Computed values

orthorhombic Tl<sub>4</sub>CrI<sub>6</sub> (space group Cccm, No. 66) by r²SCAN+U+rVV10 shifted to the HSE06 gap -> RI at 589 nm (along a) 2.48, refractive index at 589 nm for light polarized along b 2.43, index of refraction for c-polarized light (589 nm) 2.46